Computed values

yttrium platinum phosphide (YPtP) (P-6m2), (11-20) slab, 12.2 Å thick film | DFT (PBEsol) | γ_surf 1.60 J m⁻²
Hf2CBi (P63/mmc), (11-20) slab, 6.8 Å thick film | SevenNet-0 (machine-learned potential) | γ_surf 1.37 J m⁻²